DFT results

monoclinic lithium peroxide (space group C2/m, #12) (uniaxial strain ∥ [010]: -2.4%) was studied in r2SCAN meta-GGA, where its longest O bond length in the first coordination shell equals 1.514 Å and its average strain perpendicular to the loading direction equals 0.701 %.

cubic Ca4Na4As3P (space group P-43m, #215) was studied in r2SCAN meta-GGA, where its cell volume per atom equals 27.1 Å³ per atom.